Computed values

compound & space group & case & theory & remark & PAW-sphere p spin population of the atom [electrons] \\
\hline
HfO$_{2}$ (hafnium dioxide) & Pca2$_{1}$ & yttrium–zirconium defect pair (Y$_\text{Hf}$–Zr$_\text{Hf}$), charge 0, spin 1/2, about C1 symmetry, nucleus: O with 3 Hf at 2.05 to 2.15 Å, 2.7 Å from the atom with the most spin & HSE06 & the electron may be partly the host's own & 0.033 \\